At the rev-vdW-DF2 level, Rh(CH3NC(CH3)NCH2)(CO)2 adsorbed on Rh(111) precovered with 23.5 B per nm² (A = 1.57 nm²) (remark: the surface itself rearranges; the layer rearranges into a lower form than its reference; an adsorbed state may be short-lived; the search may have missed a lower arrangement of the layer) shows a d_max(Rh-C) within the adsorbate of 1.94 Å and an intra-adsorbate C–O bond length of 1.15 Å.